Computed values

Within LDA, Pd2Ni3PtSi4 in Amm2 (remark: doubtful: it includes the strain energy of another functional's geometry) is found to have an alloy formation enthalpy from the P4/mbm parent compounds PdNi₂Si₂ and PdPt₂Si₂ of 21.04 meV atom⁻¹.